DFT results

Crystal  Symmetry  Case  Theory  Remark  Result
Si₅GeP₈  Cc  -  GGA-PBEsol  -  m_h* (harmonic average over directions) 1.545 m0
WMo₃S₈  P6̄m2  (0001)-plane biaxial strain: +1%, cell clamped out of plane  GFN1-xTB (tight binding)  doubtful: it relaxed to a cell whose proportions differ from the given one's by over 8%  m_h* (harmonic average over directions) 0.848 m0; elastic strain energy 2.195 meV per atom; direction-averaged in-plane stress σ_ip (positive for tension) 1.974 GPa
YAl2GaO6  R3  -  DFT-LDA  doubtful  m_h* (harmonic average over directions) 2.518 m0
ScB₆N₇  Fmm2  cell parameters taken from AlB₆N₇  r2SCAN+D3(BJ)  -  m_h* (harmonic average over directions) 1.302 m0
CdF₂  P3₁21  -  DFT-LDA  -  m_h* (harmonic average over directions) 1.642 m0
ScInSi₂O₇  C2  P = 12 GPa  GGA-PBEsol  -  m_h* (harmonic average over directions) 2.018 m0
Fe₃AlO₆  R3  -1.6% axial strain in the [0001] direction  GGA-PBE  doubtful  m_h* (harmonic average over directions) 1.418 m0
Ge₄SSe₇  C2  +0.5% isotropic strain within the (010) plane  PBE+D3(BJ)  -  m_h* (harmonic average over directions) 0.504 m0
GeHf₂O₆  C222  -  r2SCAN meta-GGA  doubtful  m_h* (harmonic average over directions) 2.857 m0
Ag2GaAlS4  Aem2  -  r2SCAN+rVV10  doubtful  m_h* (harmonic average over directions) 1.056 m0
PbTiBr₆  P312  -  r2SCAN+D3(BJ)  -  m_h* (harmonic average over directions) 1.456 m0
InCu7O4  P2/m  +1.5% biaxial strain in the (100) plane  r2SCAN meta-GGA  doubtful: the gap is so narrow that the bands may be inverted  m_h* (harmonic average over directions) 0.967 m0